r2SCAN+U gives FeGaO₃ (gallium ferrite) (space group P1) a valence band effective density of states Nv at 300 K of 1.8e+20 cm⁻³, an energy separation to the next valence band of the same spin of 0.08 eV and a magnitude of the VBM offset between spin channels of 0.12 eV.
r2SCAN+U+rVV10 predicts that V₃OF₁₁ (space group P1) has a valence band effective density of states Nv at 300 K of 2e+21 cm⁻³, an energy separation to the next valence band of the same spin of 0.24 eV and a magnitude of the VBM offset between spin channels of 2.22 eV.
r2SCAN meta-GGA gives Rb2AgEuF6 (space group P-1) a valence band effective density of states Nv at 300 K of 2.3e+20 cm⁻³, an energy separation to the next valence band of the same spin of 0.00 eV and a magnitude of the VBM offset between spin channels of 0.25 eV.
r2SCAN+U predicts that Ni(NO₃)₂ (nickel nitrate) (space group R3̄) has a valence band effective density of states Nv at 300 K of 9.7e+19 cm⁻³, an energy separation to the next valence band of the same spin of 0.01 eV and a magnitude of the VBM offset between spin channels of 0.62 eV.
r2SCAN+rVV10 predicts that C₆H₁₂Cl₂CuN₄O₄ (space group P2₁/c) has a valence band effective density of states Nv at 300 K of 1.1e+21 cm⁻³, an energy separation to the next valence band of the same spin of 0.00 eV and a magnitude of the VBM offset between spin channels of 0.37 eV.
r2SCAN+rVV10 gives LiTlPuCl₆ (lithium thallium plutonium chloride) (space group P3̄1c) a valence band effective density of states Nv at 300 K of 1.3e+20 cm⁻³, an energy separation to the next valence band of the same spin of 0.01 eV and a magnitude of the VBM offset between spin channels of 0.01 eV.
r2SCAN+rVV10 predicts that C3H14F2N2O13S2U2 (space group P21) has a valence band effective density of states Nv at 300 K of 7.4e+20 cm⁻³ and an energy spacing of the two uppermost valence bands of 0.00 eV.
r2SCAN+U predicts that ZnCrF₆ (zinc chromium fluoride) (space group R3̄) has a valence band effective density of states Nv at 300 K of 9.1e+20 cm⁻³, an energy separation to the next valence band of the same spin of 0.00 eV and a magnitude of the VBM offset between spin channels of 1.01 eV.
r2SCAN+U gives Co₆OF₁₁ (space group Amm2) a valence band effective density of states Nv at 300 K of 4.5e+20 cm⁻³, an energy separation to the next valence band of the same spin of 0.17 eV and a magnitude of the VBM offset between spin channels of 0.26 eV.
r2SCAN meta-GGA predicts that YRhNpO₆ (yttrium rhodium neptunium oxide) (space group P3̄1c) has a valence band effective density of states Nv at 300 K of 3.7e+20 cm⁻³, an energy separation to the next valence band of the same spin of 0.00 eV and a magnitude of the VBM offset between spin channels of 0.01 eV.
r2SCAN meta-GGA gives LiEu2Al(CN2)4 (space group C2/c) a valence band effective density of states Nv at 300 K of 2.3e+21 cm⁻³ and an energy separation to the next valence band of the same spin of 0.00 eV.
r2SCAN+U predicts that Na2Ti3Cl8 (space group C2/m) has a valence band effective density of states Nv at 300 K of 5.3e+20 cm⁻³, an energy separation to the next valence band of the same spin of 0.03 eV and a magnitude of the VBM offset between spin channels of 0.10 eV.
r2SCAN+U+rVV10 predicts that Rb₂NaVI₆ (rubidium sodium vanadium iodide) (space group C2/m) has a valence band effective density of states Nv at 300 K of 6.1e+19 cm⁻³, an energy separation to the next valence band of the same spin of 0.00 eV and a magnitude of the VBM offset between spin channels of 0.04 eV.
r2SCAN+U+rVV10 gives TlSrTiCl6 (space group Cc) a valence band effective density of states Nv at 300 K of 2.1e+20 cm⁻³, an energy separation to the next valence band of the same spin of 0.00 eV and a magnitude of the VBM offset between spin channels of 1.36 eV.
HSE06 + spin-orbit coupling gives Cs₂KRh(CN)₆ (space group P2₁/c) a valence band effective density of states Nv at 300 K of 2.1e+21 cm⁻³.
r2SCAN+rVV10 gives C₁₂H₃₆Cl₃CrO₆S₆ (space group R3̄) a valence band effective density of states Nv at 300 K of 7.5e+20 cm⁻³, an energy separation to the next valence band of the same spin of 0.15 eV and a magnitude of the VBM offset between spin channels of 0.17 eV.
r2SCAN+U gives Cs₂CuFe₃F₁₂ (cesium copper iron fluoride) (space group P1̄) a valence band effective density of states Nv at 300 K of 1.1e+21 cm⁻³, an energy separation to the next valence band of the same spin of 1.65 eV and a magnitude of the VBM offset between spin channels of 1.01 eV.
r2SCAN meta-GGA predicts that La3CuO6 (space group Cmc21) has a valence band effective density of states Nv at 300 K of 2.9e+20 cm⁻³, an energy separation to the next valence band of the same spin of 0.05 eV and a magnitude of the VBM offset between spin channels of 0.34 eV.
r2SCAN meta-GGA predicts that Am₃CmZr₄O₁₄ (space group R3̄m) has a valence band effective density of states Nv at 300 K of 4.4e+20 cm⁻³, an energy separation to the next valence band of the same spin of 0.00 eV and a magnitude of the VBM offset between spin channels of 1.36 eV.
r2SCAN meta-GGA gives CuPtF₆ (copper platinum fluoride) (space group P1̄) a valence band effective density of states Nv at 300 K of 1.2e+21 cm⁻³, an energy separation to the next valence band of the same spin of 0.00 eV and a magnitude of the VBM offset between spin channels of 0.47 eV.
r2SCAN+U predicts that CuMnO₃ (copper manganese oxide) (space group P1̄) has a valence band effective density of states Nv at 300 K of 1.5e+20 cm⁻³, an energy separation to the next valence band of the same spin of 0.23 eV and a magnitude of the VBM offset between spin channels of 0.47 eV.
r2SCAN meta-GGA predicts that Na₂Cu₂NpS₄ (sodium copper neptunium sulfide) (space group C2/m) has a valence band effective density of states Nv at 300 K of 3.6e+19 cm⁻³, an energy separation to the next valence band of the same spin of 0.43 eV and a magnitude of the VBM offset between spin channels of 0.16 eV.
r2SCAN+rVV10 gives C₂₀H₃₆Cl₂CuN₁₂O₈ (space group P1̄) a valence band effective density of states Nv at 300 K of 4e+20 cm⁻³, an energy separation to the next valence band of the same spin of 1.22 eV and a magnitude of the VBM offset between spin channels of 0.75 eV.
r2SCAN+U+rVV10 predicts that FeTeCl₇ (space group P1) has a valence band effective density of states Nv at 300 K of 3.8e+20 cm⁻³, an energy separation to the next valence band of the same spin of 0.02 eV and a magnitude of the VBM offset between spin channels of 0.02 eV.
r2SCAN meta-GGA predicts that SnNbF₆ (tin niobium fluoride) (space group C2/m) has a valence band effective density of states Nv at 300 K of 8.2e+20 cm⁻³, an energy separation to the next valence band of the same spin of 2.74 eV and a magnitude of the VBM offset between spin channels of 2.78 eV.
r2SCAN+U predicts that Na₃TiV₃O₈ (sodium titanium vanadium oxide) (space group C2/m) has a valence band effective density of states Nv at 300 K of 9.2e+19 cm⁻³, an energy separation to the next valence band of the same spin of 0.17 eV and a magnitude of the VBM offset between spin channels of 0.13 eV.
r2SCAN+U+rVV10 predicts that Cs₃V₂Br₉ (cesium vanadium bromide) (space group P6₃/mmc) has a valence band effective density of states Nv at 300 K of 2.1e+20 cm⁻³, an energy separation to the next valence band of the same spin of 0.00 eV and a magnitude of the VBM offset between spin channels of 0.46 eV.
r2SCAN+U predicts that Zn2MnV3O8 (space group C2/m) has a valence band effective density of states Nv at 300 K of 2.5e+20 cm⁻³, an energy separation to the next valence band of the same spin of 0.06 eV and a magnitude of the VBM offset between spin channels of 0.14 eV.
r2SCAN+U predicts that Ag₂Mn₂Fe(PO₄)₃ (space group C2) has a valence band effective density of states Nv at 300 K of 3.3e+20 cm⁻³, an energy separation to the next valence band of the same spin of 0.00 eV and a magnitude of the VBM offset between spin channels of 0.31 eV.
r2SCAN meta-GGA gives KEu(SO₄)₂ (space group P1̄) a valence band effective density of states Nv at 300 K of 9.7e+20 cm⁻³, an energy separation to the next valence band of the same spin of 0.01 eV and a magnitude of the VBM offset between spin channels of 0.05 eV.
r2SCAN+U predicts that TiVO₄ (titanium vanadium oxide) (space group P1) has a valence band effective density of states Nv at 300 K of 3.3e+20 cm⁻³, an energy separation to the next valence band of the same spin of 0.04 eV and a magnitude of the VBM offset between spin channels of 1.46 eV.
r2SCAN+U gives Ra2CrPuO6 (space group Fm-3m) a valence band effective density of states Nv at 300 K of 4.9e+20 cm⁻³, an energy separation to the next valence band of the same spin of 0.00 eV and a magnitude of the VBM offset between spin channels of 0.01 eV.